We ran SevenNet-l3i5 (machine-learned potential) on Mg$_3$Y$_3$RhPd$_2$ (10$\bar{1}$0) (No. 189) (film thickness 19.0 Å) and found that its surface energy is 0.75 J/m².
We ran PET-OMat-S (machine-learned potential) on K$_2$TlVSe$_4$ (001) (No. 121) (film thickness 19.1 Å) and found that its surface energy is 0.14 J/m².
When NbAu$_2$ (11$\bar{2}$0) (No. 191) (film thickness 4.6 Å) is calculated with HISS (remark: doubtful: it includes the strain energy of another functional's geometry), the surface energy is 1.60 J/m².
We ran DFT-r2SCAN on Sr$_3$InAlSi$_2$ (010) (No. 44) (film thickness 4.8 Å) and found that its surface energy is 0.77 J/m².
When the (101) surface of Na4SnSe4 (P-421c) (10.8 Å film) is calculated with HSEsol (remark: doubtful: it includes the strain energy of another functional's geometry), the surface energy is 0.26 J/m².
When Nb$_5$VW$_4$ (101) (No. 123) (film thickness 6.3 Å) is calculated with r2SCAN+rVV10, the surface energy is 3.66 J/m².
When AuCu$_5$ (10$\bar{1}$0) (No. 189) (film thickness 15.6 Å) is calculated with DFT-r2SCAN, the surface energy is 1.60 J/m².
We ran PET-MAD-S 1.6 (machine-learned potential) on NbSi (001) (No. 198) (film thickness 7.5 Å) and found that its surface energy is 2.06 J/m².
We ran DFT-PBEsol on the (11-20) surface of In3Cu2Co2Sb3 (P3m1) (6.2 Å film) and found that its surface energy is 0.86 J/m².
When the (001) surface of Pd3Ag8 (C2/m) (9.8 Å film) is calculated with WC (remark: doubtful: it includes the strain energy of another functional's geometry), the surface energy is 1.50 J/m².
When Cs$_2$GeBr$_6$ (110) (No. 225) (film thickness 3.8 Å) is calculated with PBEsol+D3 (remark: doubtful: it includes the strain energy of another functional's geometry), the surface energy is 0.24 J/m².
When CaCu$_2$S$_2$ (11$\bar{2}$0) (No. 164) (film thickness 15.4 Å) is calculated with DFT-r2SCAN, the surface energy is 0.67 J/m².
We ran DFT-r2SCAN on Pd$_2$Au$_2$AgCu$_2$ (001) (No. 12) (film thickness 17.7 Å) and found that its surface energy is 1.44 J/m².
We ran DFT-r2SCAN on RuAl$_6$Si$_2$ (10$\bar{1}$0) (No. 189) (film thickness 17.5 Å) and found that its surface energy is 0.81 J/m².
We ran DFT-PBEsol on alpha-Zr$_2$N$_2$S (11$\bar{2}$0) (film thickness 7.2 Å) and found that its surface energy is 1.71 J/m².
We ran PET-MAD-S 1.6 (machine-learned potential) on the (10-10) surface of delafossite YCuO2 (R-3m) (7.1 Å film) and found that its surface energy is 2.18 J/m².
We ran PET-OMat-S (machine-learned potential) on InGaAl3Sb5(010) surface (#44) (8.8 Å thin film) and found that its surface energy is 0.47 J/m².
When Heusler Ni$_2$MnSn (110) (film thickness 8.4 Å) is calculated with MACE-MPA-0 (machine-learned potential), the surface energy is 1.28 J/m².
When Sc$_3$In$_2$Se$_6$ (010) (No. 12) (film thickness 5.8 Å) is calculated with DFT (LDA) (remark: doubtful: it includes the strain energy of another functional's geometry), the surface energy is 1.02 J/m².
When CuAl$_2$Se$_4$ (101) (No. 121) (film thickness 4.8 Å) is calculated with DFT-PBEsol, the surface energy is 0.45 J/m².
We ran MACE-MPA-0 (machine-learned potential) on the (010) surface of Mg5Rh6Sn (Cmmm) (6.6 Å film) and found that its surface energy is 1.49 J/m².
We ran DFT-HSE06 on the (100) surface of MgPt5Pd2 (I4/mmm) (5.8 Å film) (remark: doubtful: it includes the strain energy of another functional's geometry) and found that its surface energy is 1.95 J/m².
We ran PET-OMat-S (machine-learned potential) on Sr$_2$PdAl (11$\bar{2}$0) (No. 160) (film thickness 17.4 Å) and found that its surface energy is 0.53 J/m².
We ran DFT-r2SCAN on Bi$_2$CuO$_4$ (100) (No. 139) (film thickness 5.9 Å) and found that its surface energy is 0.84 J/m².
We ran DFT-HSE06 on Cd$_4$HgS$_4$Te (010) (No. 8) (film thickness 6.3 Å) and found that its surface energy is 0.34 J/m².
We ran r2SCAN+rVV10 on the (11-20) surface of Ti2Fe3Sb2 (R3m) (8.3 Å film) (remark: doubtful: it includes the strain energy of another functional's geometry) and found that its surface energy is 2.23 J/m².
When YGe (001) (No. 141) (film thickness 5.3 Å) is calculated with DFT-r2SCAN, the surface energy is 0.98 J/m².
When Zr$_3$NO (0001) (No. 148) (film thickness 10.4 Å) is calculated with SOGGA (remark: doubtful: it includes the strain energy of another functional's geometry), the surface energy is 1.87 J/m².
We ran mBEEF on Pt$_2$Pd$_3$Zn$_2$ (100) (No. 12) (film thickness 13.1 Å) (remark: doubtful: it includes the strain energy of another functional's geometry) and found that its surface energy is 1.61 J/m².
We ran mBEEF on KIrS$_2$ (11$\bar{2}$0) (No. 166) (film thickness 5.6 Å) (remark: doubtful: it includes the strain energy of another functional's geometry) and found that its surface energy is 0.86 J/m².
When the (100) surface of Cs2OsCl5Br (I4mm) (7.3 Å film) is calculated with SevenNet-l3i5 (machine-learned potential), the surface energy is 0.06 J/m².
When U$_2$Ir$_2$Sn (100) (No. 127) (film thickness 3.8 Å) is calculated with DFT (LDA) (remark: doubtful: it includes the strain energy of another functional's geometry), the surface energy is 2.01 J/m².